{"compound": "polar orthorhombic HfO2 (space group Pca2₁)", "system": "clamped to the polar phase's (101) plane at +3% biaxial strain, in its own lowest orientation", "method": "r²SCAN+rVV10", "remark": "not checked against measurements", "calculated bandgap [eV]": 4.8}
{"compound": "polar orthorhombic (Pca21) ZrO2 with Y on 6.25% of the cation sites and H on 3.12% of the anion sites", "system": "stress-free, one quasi-random Zr30Y2O62H2 cell, lowest unconstrained path found for polarization reversal in 32 formula units", "method": "HSE06 on r²SCAN+rVV10 geometries", "calculated bandgap (at the transition state) [eV]": 5.6}
{"compound": "rocksalt-structured AlN with 4.17% of its cation sites taken by Sr and 4.17% by Ti", "system": "stress-free, one quasi-random Al44Sr2Ti2N48 cell", "method": "HSE06 on r²SCAN+rVV10 geometries", "remark": "this method missed its lab check", "calculated bandgap (counting any defect levels) [eV]": 2.8}
{"compound": "anatase TiO2 with 1 In for Ti and 1 P for Ti in 16 formula units", "system": "lowest arrangement found, stress-free, space group Pm", "method": "HSE06 on r²SCAN+rVV10 geometries", "remark": "not checked against measurements", "calculated bandgap [eV]": 3.7}
{"compound": "wurtzite GaN with Li on 12.5% of the cation sites and Hf on 25% of the cation sites", "system": "stress-free, one quasi-random Ga30Hf12Li6N48 cell, lowest unconstrained path found for polarization reversal in 48 formula units", "method": "HSE06 on r²SCAN+rVV10 geometries", "calculated bandgap (at the transition state) [eV]": 2.8}
{"compound": "HfO2 (polar orthorhombic, Pca2_1) co-doped with Al on 6.25% and Gd on 6.25% of cation sites, with charge-compensating vacancies on 3.12% of the O sublattice", "system": "stress-free, one quasi-random Hf28Al2Gd2O62 cell, uniform polarization reversal with the polar and spacer layers swapping roles", "method": "HSE06 on r²SCAN+rVV10 geometries", "remark": "the polar phase is strongly distorted; 4f levels left out", "calculated bandgap (at the transition state) [eV]": 5.5}
{"compound": "wz-AlN with Si and compensating vacancies on 6.25% and 2.08% of the cation lattice sites, respectively", "system": "(0001) film at -3% biaxial strain, one quasi-random Al44Si3N48 cell, uniform polarization reversal through the layered hexagonal structure", "method": "HSE06 on r²SCAN+rVV10 geometries", "calculated bandgap (at the transition state) [eV]": 4.8}
{"compound": "rocksalt-structured AlN with 4.17% of its cation sites taken by In and 4.17% by Y", "system": "stress-free, one quasi-random Al44In2Y2N48 cell", "method": "HSE06 on r²SCAN+rVV10 geometries", "remark": "this method missed its lab check", "calculated bandgap (counting any defect levels) [eV]": 5.0}
{"compound": "wurtzite Al0.67Sc0.33N with 16.7% Y on the cation sublattice", "system": "(0001) film at +3% biaxial strain, one quasi-random Al24Sc16Y8N48 cell, uniform polarization reversal through the layered hexagonal structure", "method": "HSE06 on r²SCAN+rVV10 geometries", "calculated bandgap (at the transition state) [eV]": 2.1}
{"compound": "layered hexagonal (held flat) GaN with In on 8.33% of the cation sites", "system": "clamped to the wurtzite phase's (0001) plane at +1% biaxial strain, one quasi-random Ga44In4N48 cell", "method": "HSE06 on r²SCAN+rVV10 geometries", "remark": "this method missed its lab check", "calculated bandgap (counting any defect levels) [eV]": 2.9}
{"compound": "anion-doped polar o-ZrO2 with 3.12% of the anion sites occupied by N and 1.56% of the O sites vacant as charge compensation", "system": "(001) film at +2% biaxial strain, Zr32O61N2 cell, uniform polarization reversal with oxygen crossing the cation planes, through Pbcm", "method": "HSE06 on r²SCAN+rVV10 geometries", "calculated bandgap (at the transition state) [eV]": 3.7}
{"compound": "Ba- and Mo-codoped o-ZrO2 (Pca2₁), Ba at 3.12% and Mo at 3.12% of the cation sublattice", "system": "stress-free, one quasi-random Zr30BaMoO64 cell", "method": "HSE06 on r²SCAN+rVV10 geometries", "remark": "not checked against measurements", "calculated bandgap (counting any defect levels) [eV]": 3.0}
{"compound": "Ti:Hf0.5Zr0.5O2 in the antipolar Pbca phase, 12.5 cation% Ti", "system": "clamped to the polar phase's (111) plane at -2% biaxial strain, in its own lowest orientation, one quasi-random Hf14Zr14Ti4O64 cell", "method": "r²SCAN+rVV10", "remark": "not checked against measurements", "calculated bandgap (counting any defect levels) [eV]": 3.4}
{"compound": "P21/c HfO2 with 6.25% Y on the cation sublattice, 1.56% compensating vacancies on the O sublattice and sequential dopant filling of adjacent (010) cation planes (indexed in the polar cell)", "system": "stress-free, Hf30Y2O63 cell", "method": "r2SCAN", "remark": "not checked against measurements", "calculated bandgap (counting any defect levels) [eV]": 4.1}
{"compound": "polar o-HfO2 with 18.8% of the cations replaced by Tb and 4.69% of the O sites left vacant as compensation", "system": "stress-free, one quasi-random Hf26Tb6O61 cell", "method": "HSE06 on r²SCAN+rVV10 geometries", "remark": "not checked against measurements; the polar phase is strongly distorted; 4f levels left out", "calculated bandgap (counting any defect levels) [eV]": 5.7}
{"compound": "Si- and Ce-codoped o-ZrO2 (Pca2₁), Si at 3.12% and Ce at 3.12% of the cation sublattice", "system": "stress-free, one quasi-random Zr30SiCeO64 cell, uniform polarization reversal with the polar and spacer layers swapping roles", "method": "HSE06 on r²SCAN+rVV10 geometries", "calculated bandgap (at the transition state) [eV]": 4.0}